We ran r²SCAN on monoclinic Au$_{8}$InAl$_{2}$ [C2/m] and found that its N(E$_{F}$) is 0.23 per eV per atom.
We ran r²SCAN on tetragonal NaNp$_{5}$S$_{8}$ [I-4] and found that its electron density-of-states effective mass is 3.9 m0, its effective density of states for electrons at room temperature is 2e+20 cm⁻³, its energy separation to the next conduction band of the same spin is 0.00 eV, its hole effective mass is 13 m0, its hole density-of-states effective mass is 8.4 m0 and its effective DOS N$_{v}$ (T = 300 K) is 6.1e+20 cm⁻³.
When orthorhombic La$_{2}$NiZn$_{5}$ [Cmcm] is calculated with r²SCAN, the Drude plasma energy ħΩ_p is 3.07 eV, the Fermi-surface rms average of v$_{F}$ is 3.35 ×10⁵ m/s, the ρ$_{0}$ × λ is 19.5 ×10⁻¹⁶ Ω m², the lowest Drude plasma frequency is 2.51 eV, the largest principal plasma frequency is 3.73 eV and the ρ × λ (best axis) is 13.8 ×10⁻¹⁶ Ω m².
We ran r2SCAN+rVV10 on orthorhombic Ba$_{3}$Pd$_{2}$Bi$_{7}$ [Cmmm] and found that its Drude plasma energy ħΩ_p is 3.61 eV, its Fermi-surface rms average of v$_{F}$ is 5.12 ×10⁵ m/s, its ρ$_{0}$ × λ is 20.8 ×10⁻¹⁶ Ω m², its lowest Drude plasma frequency is 1.73 eV, its largest principal plasma frequency is 4.34 eV and its ρ × λ (best axis) is 15.2 ×10⁻¹⁶ Ω m².
When monoclinic Mn$_{3}$In$_{2}$Cl$_{8}$ [C2/m] is calculated with r2SCAN+U+rVV10, the net magnetization is 0.0 μB/atom.
When tetragonal LaCu$_{2}$Ge$_{2}$ [I4/mmm] is calculated with r²SCAN, the absorptive part of the interband relative permittivity at 3 eV is 14 and the absorptive part of the interband relative permittivity at 5 eV is 10.
We ran r²SCAN on Na3Si17 [Fd-3m] and found that its atomic volume is 20 Å³ per atom.
We ran r2SCAN+rVV10 on monoclinic CsCeSnSe$_{3}$ [P2$_{1}$/m] and found that its cesium 5p occupation number per atom is 6.0, its VBM-referenced center of mass of the occupied Cs 5p partial DOS is -9.46 eV, its cerium 5d occupation number per atom is 1.7, its cerium 4f occupation number per atom is 1.2, its VBM-referenced center of mass of the occupied Ce 4f partial DOS is -0.27 eV and its tin 5s occupation number per atom is 1.6.
When rhombohedral Ba$_{8}$PdAu$_{4}$ [R-3m] is calculated with r²SCAN, the formation energy per atom is -0.6 eV per atom.
We ran r²SCAN on orthorhombic Sc$_{3}$AgAu [Cmcm] and found that its scandium 3d occupation number per atom is 1.9, its occupied Sc 3d band centre relative to E$_{F}$ is -1.57 eV, its silver 4d occupation number per atom is 9.7, its occupied Ag 4d band centre relative to E$_{F}$ is -5.38 eV, its gold 5d occupation number per atom is 9.6 and its occupied Au 5d band centre relative to E$_{F}$ is -5.15 eV.
We ran r2SCAN+U on Fe6OF11 [Amm2] and found that its magnetic moment on the oxygen atom is 0.27 Bohr magnetons.
When orthorhombic Sr$_{5}$Ca$_{2}$Zn$_{2}$ [Cmce] is calculated with r²SCAN, the avg. Bader vol. (Sr) is 31.7 Å³, the avg. Bader vol. (Ca) is 67.6 Å³ and the avg. Bader vol. (Zn) is 43.3 Å³.
We ran r2SCAN+rVV10 on trigonal TlNpSnBr$_{6}$ [P-31c] and found that its convex hull distance ΔE$_{hull}$ is 74 meV atom⁻¹, its cohesive energy is 3.48 eV per atom, its volumetric mass density is 5.11 g cm⁻³ and its formation energy per atom including spin-orbit coupling is -1.250 eV per atom.
We ran r²SCAN on W2NiIr9 [P4/mmm] and found that its electric field gradient V$_{zz}$ at Ni is -3.45 ×10²¹ V/m², its asymmetry parameter of the electric field gradient at Ni is 0.09, its Ni quadrupolar coupling magnitude is 13.5 MHz and its Ni NQR frequency ν$_{NQR}$ (highest line) is 6.76 MHz.
When monoclinic Cu$_{3}$Te$_{2}$ [P2$_{1}$/m] is calculated with HSE, the calculated fundamental gap including spin–orbit effects is 0.00 eV.
When monoclinic La$_{5}$YBi$_{6}$ [C2/m] is calculated with r2SCAN+rVV10, the rigidity modulus is 31.2 GPa, the E-modulus is 78.4 GPa, the lateral contraction ratio ν is 0.26, the volumetric mass density is 7.94 g cm⁻³, the modulus of hydrostatic compression is 54.0 GPa and the A$_{U}$ is 1.6.